Computed values

Calculations on Mn2TiO5 [C2/c] with DFT-HSE06 yield a magnetic moment per atom of 0.0 μB/atom. Calculations on FeCo5Rh2 [No. 38] with DFT-r2SCAN yield a magnetic moment per atom of 1.7 μB/atom. With r2SCAN+rVV10, we obtain for Heusler Ru2TaGa a magnetic moment per atom of 0.0 μB/atom. With DFT-r2SCAN, we obtain for MnCo2Ir5 [No. 38] a magnetic moment per atom of 0.0 μB/atom. Calculations on Ta13W6Tl [No. 129] with DFT-PBEsol yield a magnetic moment per atom of 0.0 μB/atom. With r2SCAN+rVV10, we obtain for LiBiS2 [No. 15] a magnetic moment per atom of 0.0 μB/atom. With r2SCAN+U, we obtain for AgCu5Ge5BO18 [No. 1] (remark: the magnetic order is undecided) a magnetic moment per atom of 0.0 μB/atom. With DFT-HSE06, we obtain for Ca5Ge3O11 [No. 12] a magnetic moment per atom of 0.0 μB/atom. With DFT-r2SCAN, we obtain for Ba3MgGe2O8 [P-3] a magnetic moment per atom of 0.0 μB/atom. With DFT-r2SCAN, we obtain for InPaN2 [No. 166] a magnetic moment per atom of 0.0 μB/atom. With HSEsol, we obtain for BeAlGeN3 [No. 113] a magnetic moment per atom of 0.0 μB/atom. With DFT-r2SCAN, we obtain for BaZr6Ta2Sb4S24 [No. 162] a magnetic moment per atom of 0.0 μB/atom. With DFT-r2SCAN, we obtain for Ba3GeO4 [No. 81] a magnetic moment per atom of 0.0 μB/atom. Calculations on ordered Rb0.5Na0.5YO2 [No. 194] with DFT-r2SCAN yield a magnetic moment per atom of 0.0 μB/atom. Calculations on Co2NiBeSi4 [R-3m] with DFT-r2SCAN yield a magnetic moment per atom of 0.0 μB/atom. With DFT-r2SCAN, we obtain for Ca7Pb2Ge7F48 [R3] a magnetic moment per atom of 0.0 μB/atom. With DFT-r2SCAN, we obtain for Li7TlAg32F40 [P1] a magnetic moment per atom of 0.0 μB/atom. With r2SCAN0, we obtain for Ba7Ca16HgBr48 [P31m] a magnetic moment per atom of 0.0 μB/atom. With DFT-r2SCAN, we obtain for BaSc3InON [No. 129] a magnetic moment per atom of 0.0 μB/atom. With DFT-r2SCAN, we obtain for cesium graphite (CsC8) [No. 65] a magnetic moment per atom of 0.0 μB/atom. With DFT-r2SCAN, we obtain for PdGeSb [No. 14] a magnetic moment per atom of 0.0 μB/atom. Calculations on LiRhCdSn [F-43m] with DFT-r2SCAN yield a magnetic moment per atom of 0.0 μB/atom. With r2SCAN+D3, we obtain for Nb2Sb3S4 [P21/m] a magnetic moment per atom of 0.0 μB/atom. Calculations on Zr9N10 [P63/mmc] with DFT-PBEsol yield a magnetic moment per atom of 0.0 μB/atom.